Computed values

compound & space group & functional & ΔH$_f$ [eV/atom] \\
\hline
rhombohedral Ba$_3$O$_9$W$_2$ & R$\bar{3}$c & HSE06 & -2.70 \\
rhombohedral Ba$_2$O$_6$TeZr & R3m & r²SCAN & -2.70 \\
Li2AgSb & F-43m & r²SCAN+rVV10 & -0.49 \\
Gd2YO3ClF2 & P-3m1 & r²SCAN+rVV10 & -3.91 \\